Simulation summary

At the r2SCAN level, tetragonal Pb2Pd(100) [No. 140] (thickness t = 6.9 Å) (remark: doubtful) shows a WF of 3.6 eV.
According to HSE12s, monoclinic Zn3CaGe2(100) [No. 12] (thickness t = 14.4 Å) has a WF of 4.2 eV.
At the HSE06 level, the (110) surface of Sc4RuPd3 [P4/mmm] (11.3 Å film) shows a WF of 3.8 eV.
According to vdW-DF-cx, rhombohedral Bi2Sn4P(10-11) [No. 166] (thickness t = 7.4 Å) has a WF of 4.0 eV.
At the r2SCAN level, tetragonal AlMnV4(110) [No. 123] (thickness t = 6.3 Å) (remark: doubtful) shows a WF of 4.7 eV.
At the HSE06 level, orthorhombic Ag2AsSe3(010) [No. 44] (thickness t = 18.0 Å) (remark: doubtful) shows a WF of 5.6 eV.
At the r²SCAN+SOC level, the (110) surface of ZnSnBi2 [I-42d] (6.9 Å film) shows a WF of 4.3 eV.
At the PBEsol level, a (111) film of TiAl3 (about 9 Å thick) shows a WF of 4.4 eV.
According to HSE06, monoclinic In2AuBa8(001) [No. 12] (thickness t = 22.7 Å) (remark: doubtful: the cells may differ in a second way, such as a distortion that only some of them made, so their differences needn't come from the stated change) has a WF of 2.1 eV.
At the r2SCAN level, orthorhombic SnRh2(001) [No. 62] (thickness t = 12.0 Å) shows a WF of 4.5 eV.
According to r2SCAN, trigonal Pd2Te3(10-10) [No. 164] (thickness t = 7.1 Å) has a WF of 4.8 eV.
According to HSE06, tetragonal GaTi(001) [No. 141] (thickness t = 9.6 Å) has a WF of 3.6 eV.
At the r2SCAN level, rhombohedral Al2NiSr(11-20) [No. 166] (thickness t = 6.3 Å) shows a WF of 3.6 eV.
At the r2SCAN level, tetragonal Mo3Ta2Ti(110) [No. 123] (thickness t = 9.0 Å) shows a WF of 4.6 eV.
At the r²SCAN+rVV10 level, a 2D sheet of TaHfS3Se (remark: doubtful) shows a WF of 5.2 eV.
According to HSE06, tetragonal Cu4ScY5(110) [No. 123] (thickness t = 7.3 Å) has a WF of 3.0 eV.